Computed values

[r2SCAN] VC (space group Fm-3m), O trapped at a vacancy of C, O next to 6 V (remark: run without spin, though r2SCAN would give the crystal moments): vibrational energy ħω of O in the fixed host (lowest of three modes) = 43 meV, vibrational energy ħω of O in the fixed host (middle of three modes) = 43 meV, vibrational energy ħω of O in the fixed host (highest of three modes) = 43 meV